| crystal | system | functional | remark | result |
|---|---|---|---|---|
| SiO adsorbed on Ru/Si-terminated CsCl-type RuSi(110) | - | rev-vdW-DF2 | a pose that displaces a surface atom is lower | shortest Si–Ru bond length between adsorbate and surface 2.39 Å; nearest-neighbor distance from adsorbate Si to surface Si 2.85 Å; r(O–Si) within the adsorbate 1.53 Å |
| SiH adsorbed on Ru(0001) already carrying 11.8 O adatoms per square nanometre | periodic surface cell of 1.02 square nanometres | rev-vdW-DF2 | - | shortest Si–Ru bond length between adsorbate and surface 2.34 Å; r(Si–H) within the adsorbate 1.49 Å |
| SiH$_{4}$ adsorbate on a clean RuAl(110) substrate | coverage 1.00 per nm², reacted: split into SiH2 (on Ru) and 2 × H (on Ru), 2 Si-H bonds opened | vdW-DF2 | - | shortest bond from adsorbate Si to surface Ru 2.46 Å |